Calculated properties

Compound; Case; Theory; Remark; ⁶⁷Zn quadrupole coupling C_Q (eQV_zz/h) [MHz]
non-crystalline InGaZnO₄; "Zn atom (bonded to 4 O and 1 H; to 5 O without the defect; 1.85 Å from the defect) at an O vacancy holding one H (charge -1; as H on metal; the missing O was bonded to 1 Ga and 2 Zn; nearest metals Zn at 1.9 Å, Ga at 2.0 Å, Zn at 2.1 Å, Ga at 2.6 Å and Zn at 2.9 Å)"; LAK on r²SCAN geometries; "such values missed their lab check; a learned potential made the glass; metals trap two of the electrons, and in HSE06 such forms are almost never as stable as charge +1; includes a lasting rearrangement of the glass"; 31.9